DFT results

At the r²SCAN level, Ga4AgPd3Ba2 (P-4m2) shows an atomic volume of 22 Å3/atom. At the r²SCAN level, Sn5GaIn8 (I-4) shows an atomic volume of 27 Å3/atom.